Calculated properties

| Compound | Case | Method | Remark | Result |
|---|---|---|---|---|
| HI* → H* + I* on (CH3)3CN-precovered Mo(110) (2.9 (CH3)3CN/nm²) | 1.75 nm² of surface per periodic cell | r2SCAN+rVV10//rev-vdW-DF2 | not checked against measurements | ΔE_rxn (species adsorbed separately) -2.87 eV |
| surface reaction CCHCHCHCHC_ads → CCHCHCHCC_ads + H_ads on single-crystal Ir(100) | - | optB88-vdW//rev-vdW-DF2 | not checked against measurements | ΔE_rxn (species adsorbed separately) -0.32 eV |
| reaction Ru(dmbd)(CO)3* + O* → Ru(dmbd)(CO)2* + CO2* on Ru(10-15) | dmbd: 2,3-dimethylbutadiene | r2SCAN+rVV10//rev-vdW-DF2 | this method puts whole depositions too far uphill; a bond is so stretched that an adsorbate may be little more than its pieces | ΔE_rxn (species adsorbed separately) -0.21 eV |
| OH-terminated amorphous SiO2 (4.1 OH/nm²) | reaction O-H* + O-Cu(dmap)* → (O)2Cu* + Hdmap (later ligand exchange; following O-H* + Cu(dmap)2 → O-Cu(dmap)* + Hdmap; the grafted Cu is bonded to one O of the surface; dmap = 1-dimethylamino-2-propoxo), cell cross-section 1.45 nm² parallel to the surface | HSE06-D3(BJ)//r2SCAN+rVV10 with a CCSD(T) cluster correction | not checked against measurements; may be largely strain; one patch of a glass that a learned potential made | surface reaction energy excluding product desorption -0.32 eV |
| the reaction Al(acac)I2* → AlI2* + acac* on Al/Cu-terminated η2-CuAl(001) (axes b < c < a) | acac: acetylacetonate | rev-vdW-DF2 | this method puts whole depositions too far uphill | ΔE_rxn (species adsorbed separately) 0.49 eV |
| the reaction RhO(CH2CHCH2)* → RhO* + CH2CHCH2* on Rh(100) | - | rev-vdW-DF2 | this method puts whole depositions too far uphill | ΔE_rxn (species adsorbed separately) 0.01 eV |
| decomposition of Al(CH3)3* to Al(CH3)2* + CH3* on PF3-covered Al/Ni-terminated NiAl(110) at 3.2 PF3/nm² | 0.94 nm² of surface per periodic cell | RPBE//rev-vdW-DF2 | this method puts whole depositions too far uphill; it may split as it lands | ΔE_rxn (species adsorbed separately) -0.71 eV |
| the reaction Al(CH2CHCH2)I2* → Al(CH2CHCH2)I* + I* on Al-terminated Ni2Al3(10-11) | - | r2SCAN+rVV10//rev-vdW-DF2 | this method puts whole depositions too far uphill | ΔE_rxn (species adsorbed separately) -0.49 eV |
| Al(CH3CH(CH2)CH3)(Me-amd)(ads) → Al(CH3CH(CH2)CH3)(ads) + Me-amd(ads) on RuAl(110) (Al/Ru termination) | Me-amd: N,N'-dimethylacetamidinate | optB88-vdW//rev-vdW-DF2 | this method puts whole depositions too far uphill | ΔE_rxn (species adsorbed separately) 0.17 eV |
| AlH3Cl(ads) → AlH2Cl(ads) + H(ads) on Al-terminated D023-ZrAl3(110) | - | r2SCAN+rVV10//rev-vdW-DF2 | this method puts whole depositions too far uphill | ΔE_rxn (species adsorbed separately) -0.34 eV |
| CH2C(O)CCHCHC + O → CHC(O)CCHCHC + OH reaction with all species adsorbed on Pt(111) | - | r2SCAN+rVV10//rev-vdW-DF2 | not checked against measurements | ΔE_rxn (species adsorbed separately) 0.09 eV |